a-SiO2 slab with 4.1 surface OH per nm², (cyclopentadienyl)tris(dimethylamido)hafnium adsorbed on a full inhibitor layer of bis(dimethylamino)dimethylsilane (bound by SiMe2(NMe2)2 + H* → SiC4H12N* + C2H7N; 2.1 per nm²), 10 Pa gas pressure, 1.45 nm² cell; transition-state theory on HSE06-D3(BJ)//r2SCAN+rVV10 (remark: not checked against measurements; one patch of a glass that a learned potential made; the slab has a lower form; with estimated vibrations); log10 of the equilibrium fractional coverage by the intact molecule, ignoring reactions (250 °C) -7.9
gas-phase dissociation PtHMe3 → PtMe3 + H; r2SCAN-D4//ωB97X-D3(BJ) (remark: not checked against measurements); bond dissociation energy at 0 K 2.29 eV
a-Al2O3 slab with 7.2 surface OH per nm², reaction SiH3(nBu) → SiH2(nBu)* + H* (SiH3(nBu) = butylsilane), 1.11 nm² surface unit cell; optB88-vdW//r2SCAN+rVV10 (remark: not checked against measurements; one patch of a glass that a learned potential made; the product is barely a minimum; the slab has a lower form); reaction energy (from the separated reactants to the adsorbed products) 0.00 eV
reaction O2* → 2 O* on Ru(0001) precovered with 1.3 dmbd per nm², 1.59 nm² cell, dmbd: 2,3-dimethylbutadiene; harmonic transition-state theory on RPBE//rev-vdW-DF2 (remark: any barrier to entering the layer is left out); log10 of the reaction probability per collision from the gas (300 °C, if the layer doesn't block it) 0.0
short-circuited NiAl(001)/AlN(0001)/NiAl(001) capacitor with a wurtzite film and Al-terminated electrodes, 8 cation layers thick, CsCl-type NiAl strained to match the film, single domain with abrupt interfaces, layers numbered along the polarization direction; r2SCAN+rVV10 (remark: not checked against measurements; the electrode is strained by up to 6.0%); density of states at the Fermi level in cation plane 1 0.0048 per eV per cation; density of states at the Fermi level in cation plane 2 0.00044 per eV per cation; density of states at the Fermi level in cation plane 3 3.9e-05 per eV per cation; density of states at the Fermi level in cation plane 4 9e-06 per eV per cation; density of states at the Fermi level in cation plane 5 5.3e-05 per eV per cation; density of states at the Fermi level in cation plane 6 0.00024 per eV per cation
GaInO4Zn (P2/m), antisite Zn on the In sublattice (Zn_In), ordered cation arrangement, most stable geometry at each charge q; HSEsol (remark: not checked against measurements); lowest principal value of the elastic dipole (positive if it expands the crystal) (charge -1, Fermi level at the valence band top) -6.8 eV; middle principal value of the elastic dipole (positive if it expands the crystal) (charge -1, Fermi level at the valence band top) -5.4 eV; highest principal value of the elastic dipole (positive if it expands the crystal) (charge -1, Fermi level at the valence band top) -4.3 eV
amorphous 2:1:3 indium-gallium-zinc oxide, In atom (neighbours O at 2.08, 2.15, 2.23 and 2.43 Å; H at 2.02 Å; nearest metal Zn at 3.04 Å; 2.02 Å from the defect) at an O vacancy holding one H (charge 0; as H on metal; the missing O was bonded to 2 In and 1 Zn; nearest metals Zn at 1.8 Å, In at 2.1 Å, In at 2.3 Å, In at 3.4 Å and Zn at 3.4 Å); HSE06 on r2SCAN geometries (remark: a learned potential made the glass; it may ionize in a larger cell; this form is never the stable one in HSE06); net s spin on the atom (in its PAW sphere) 0.061 electrons; net p spin on the atom (in its PAW sphere) 0.038 electrons; net d spin on the atom (in its PAW sphere) 0.009 electrons
amorphous Ga-Zn-O with Ga:Zn = 1:1, O atom (bonded to 2 Ga and 1 Zn; 3.11 Å from the defect) at interstitial H (charge -1; as H on metal; nearest metals Ga at 1.6 Å, Zn at 2.4 Å, Ga at 3.0 Å, Ga at 3.2 Å and Zn at 3.3 Å); HSE06 on r2SCAN geometries (remark: such values missed their lab check; a learned potential made the glass; usually not the lowest form at this charge); quadrupole coupling C_Q of ¹⁷O 5.84 MHz
wurtzite AlN alloyed with Mg and Ti at 16.7% and 16.7% of the cation sites, respectively, (0001) film, -3% epitaxial strain, one Al32Mg8Ti8N48 SQS supercell; r2SCAN+rVV10; mean Born effective charge of Al (perpendicular to c) 2.63 e; mean Born effective charge of Al (along c) 2.75 e; mean Born effective charge of Mg (perpendicular to c) 1.87 e; mean Born effective charge of Mg (along c) 2.02 e; mean Born effective charge of Ti (perpendicular to c) 3.47 e; mean Born effective charge of Ti (along c) 3.61 e
lutetium-doped wurtzite GaN (8.33% of cation sites), (0001) film, -1% epitaxial strain, one Ga44Lu4N48 SQS supercell; r2SCAN+rVV10; density 6.660 g/cm³; effective polar phonon frequency (perpendicular to c) 557 cm-1; effective polar phonon frequency (along c) 523 cm-1
vapor-phase elimination of atomic O from POBr3 to give PBr3; B2GP-PLYP-D3(BJ)//ωB97X-D3(BJ) (remark: not checked against measurements); bond dissociation energy at 0 K 5.05 eV
wurtzite AlN (P63mc), Ga on Al's site, charge 0, atom: N with 3 Al at 1.88 to 1.89 Å and 1 Ga at 1.94 Å, 1.9 Å from the defect; HSE06 ΔSCF on r2SCAN geometries (remark: such values missed their lab check); core-level N 1s binding-energy shift (relative to the perfect crystal) 0.05 eV
GaN, O–vacancy defect pair (O_N–Va_Ga), charge -1, spin 1/2, about C1 symmetry, nucleus: N with 4 Ga at 1.94 to 1.96 Å, 2.97 Å from the atom with the most spin; HSE06; principal ¹⁴N hyperfine value (smallest in size) 2.50 MHz; principal ¹⁴N hyperfine value (middle in size) 2.51 MHz; principal ¹⁴N hyperfine value (largest in size) 8.44 MHz; core-polarization part of the isotropic ¹⁴N hyperfine coupling -1.85 MHz
Mo(110) with half a monolayer of O adsorbed at three-fold hollows in a (2×1) pattern, surface O atom (bonded to 3 Mo, and to B of the adsorbate; 0.1 Å above the adsorbate-free surface's top heavy atom) beside intact adsorbed BF3, at a coverage of 0.89/nm²; r2SCAN+rVV10; shortest bond length O-Mo 2.08 Å; longest bond length O-Mo 2.21 Å; bond length O-B (to the adsorbate) 1.54 Å
the gas-phase dissociation RuMeCl3⁻ → RuMeCl2 + Cl⁻; ωB97M-V//ωB97X-D3(BJ) (remark: not checked against measurements; a ground state's spin is unsure); dissociation energy at 0 K 2.29 eV
gas-phase dissociative electron attachment e⁻ + AlH(OMe) → AlH⁻ + OCH3; CCSD(T)//ωB97X-D3(BJ) (remark: not checked against measurements); thermochemical threshold energy at 0 K 3.24 eV
polar orthorhombic (Pca21) ZrO2 with Si on 3.12% of the cation sites, at zero stress, single quasirandom Zr31SiO64 supercell without domain walls, tensor axes: 1 long axis, 3 along P (P = 0 in fluorite); LDA (remark: not checked against measurements); piezoelectric constant e33 -1.86 C/m²; piezoelectric constant e31 -1.49 C/m²; piezoelectric constant e32 -1.84 C/m²; piezoelectric constant e15 -0.26 C/m²; piezoelectric constant e24 0.99 C/m²
a-TiO2 slab with 4.1 surface OH per nm², reaction O-H* + Si(nPr)(OMe)3 → O-Si(nPr)(OMe)2* + MeOH (Si(nPr)(OMe)3 = trimethoxy(propyl)silane), 1.46 nm² surface unit cell; optB88-vdW//r2SCAN+rVV10 (remark: r2SCAN+rVV10 missed its lab check on barriers; one patch of a glass that a learned potential made; the saddle covers only part of the step; the saddle may be that of another motion); activation barrier (from the adsorbed state) 0.57 eV; transition-state energy (relative to the separated reactants) -0.92 eV
m-HfO2, Sn–O defect pair (Sn_Hf–O_i), charge +2, atom: O with 2 O at 1.46 to 1.51 Å and 2 Hf at 2.26 to 2.60 Å, part of the defect; r2SCAN; Bader charge of O (ground state) -0.15 e
aqueous cleavage of the Si-O bond of SiF3-OSO2OH (a cluster model of SiO2 in sulfuric acid) by acid hydrolysis with H3O⁺, microsolvated by 3 extra waters, 1 mol/L etchant, associative route; ωB97M-V/SMD//B3LYP-D4 (remark: this method missed its lab check; probably too high, as the hydronium must stay beside the bond); electronic energy of the fourth transition state relative to the separated reactants (Si-O breaks) -69.9 kJ/mol; electronic energy of the product complex relative to the separated reactants -81.6 kJ/mol
β-Si3N4 (0001) facet functionalized with NH2 at 6.0/nm² and NH at 6.0/nm², C atom (in C2F3O2, which has no bond to the surface; bonded to 2 O and C) of reacted CF3COOH (split into C2F3O2 (with no bond to the surface) and H (on N)), at a coverage of 0.67/nm²; r2SCAN on r2SCAN+rVV10 geometries (remark: other products may be lower); Bader charge of C (ground state) 1.83 e
amorphous 1:3:6 indium-gallium-zinc oxide, hydroxyl's O at interstitial H (charge +1); LAK on r2SCAN geometries (remark: such values missed their lab check; a learned potential made the glass; some sites aren't minima in HSE06; some sites include a lasting rearrangement of the glass); size of the quadrupole coupling C_Q of ¹⁷O (mean over the 3 sites where it's bonded to 3 Zn) 4.15 MHz
gaseous SnH2(NHMe2), name: (dimethylamine)dihydridotin; r2SCAN-D4//ωB97X-D3(BJ) (remark: not checked against measurements); vertical ionization energy 7.49 eV; adiabatic ionization energy 7.02 eV; adiabatic electron affinity (the anion is in loosely held pieces) 0.55 eV; anion vertical detachment energy (the anion is in loosely held pieces) 1.60 eV
zinc-blende Si0.5Ge0.5, Fe atom occupying a Si lattice site (Fe_Si), ordered alloy, total magnetic moment 5 μB for q = -1 and 4 μB for q = -2; HSE06 (remark: such energies were too low in their lab check); vertical emission energy if radiative (electron capture at charge -1) 0.18 eV; vertical photoionization energy (electron release from charge -2) 0.25 eV; vertical emission energy if radiative (hole capture at charge -2) 0.84 eV; vertical photoionization energy (hole release from charge -1) 0.91 eV